Calculated properties

With DFT (PBEsol), we obtain for the (11-20) surface of InGaN2 [R-3m] (4.7 Å film) a surface energy σ of 1.82 J/m^2.

With DFT (PBEsol), we obtain for the (001) surface plane of CrB-type SrSi [Cmcm] (12.2 Å film) (remark: doubtful: it includes the strain energy of another functional's geometry) a surface energy σ of 0.73 J/m^2.

Calculations on the (10-10) surface plane of alpha-Ti [P6_3/mmc] (10.2 Å film) with EAM (force field) yield a surface energy σ of 1.36 J/m^2. In experiments on Ti (P63/mmc), the mean surface energy is 1.7 J/m².

Calculations on the (001) surface of Mo [Im-3m] (6.3 Å film) with DFT (PBEsol) yield a surface energy σ of 3.57 J/m^2. In experiments on Mo (bcc, Im-3m), the mean surface energy is 2.2 J/m².

Calculations on the (11-20) surface plane of WC-type MoN [P-6m2] (8.5 Å film) with MACE-MPA-0 (machine-learned potential) yield a surface energy σ of 2.06 J/m^2.

With MACE-MPA-0 (machine-learned potential), we obtain for the (010) surface plane of SnTiO4 [Cmmm] (13.3 Å film) a surface energy σ of 0.72 J/m^2.

With PET-OMat-S (machine-learned potential), we obtain for the (100) surface plane of CoFe2Mn2 [C2/m] (5.7 Å film) a surface energy σ of 2.78 J/m^2.

With PBE+D3(BJ), we obtain for the (11-20) surface plane of ordered Cd0.5Zn0.5Te [P3m1] (6.8 Å film) (remark: doubtful: it includes the strain energy of another functional's geometry) a surface energy σ of 0.41 J/m^2.

Calculations on the (110) surface plane of sphalerite (ZnS) (15.2 Å film) with DFT (PBE) (remark: doubtful: it includes the strain energy of another functional's geometry) yield a surface energy σ of 0.41 J/m^2.

With DFT (PBEsol), we obtain for the (11-20) surface plane of AgSbTe2 [R-3m] (6.4 Å film) a surface energy σ of 0.48 J/m^2.

Calculations on the (100) surface plane of Ag5Li2 [C2/m] (14.6 Å film) with DFT (PBE) yield a surface energy σ of 0.73 J/m^2.

With PET-OMat-S (machine-learned potential), we obtain for the (100) surface plane of NiPdGe2 [Pmn2_1] (7.0 Å film) a surface energy σ of 1.10 J/m^2.